Calculated properties

Compound	Method	Remark	Result
amorphous BScO3 on GaN	r2SCAN with hybrid band edges	a learned potential made the glass	hole barrier 1.29 eV
PbSnO3/SrZrO3 on SrZrO3(001)	a dielectric-dependent hybrid + spin-orbit coupling	this method failed a lab check: barrier for electrons	electron barrier from the first layer into the second 1.92 eV
P-3m1 Ta2C(10-10) on Cm B4C(010)	r2SCAN+rVV10 with HSE06 band edges	this method failed a lab check: a barrier's change between two metals on one substrate	electron barrier 2.13 eV; hole barrier 1.65 eV
Sr₀.₅Ca₀.₅TiO₃/PbHf₀.₅Ti₀.₅O₃ interface on a (001) AgNbO₃ substrate	a dielectric-dependent hybrid + spin-orbit coupling	-	hole barrier from the first layer into the second -0.918 eV; computed first layer's gap 3.63 eV; computed second layer's gap 3.17 eV
Si₂CN₄(100)/Ca₄Bi₂O(001) interface	r2SCAN+rVV10	-	work of separation 0.889 J/m²; shortest distance across 2.28 Å; interface dipole 1.34 eV
MgCl₂/WTeSe vdW heterojunction	r2SCAN+rVV10 with HSE06 band edges	this method failed a lab check: barrier for holes	hole barrier from the lower sheet into the upper 3.84 eV
Ag(111)/MgMoN₂(0001)	r2SCAN+rVV10 with HSE06 band edges	this method failed a lab check: a barrier's change between two metals on one substrate	electron barrier 1.53 eV; hole barrier -0.254 eV
PbF₂(111)/GaAs(111)A interface, coincidence cell 3	r2SCAN+rVV10 with HSE06 band edges	-	valence offset (film less substrate) -3.99 eV; conduction offset (film less substrate) 0.133 eV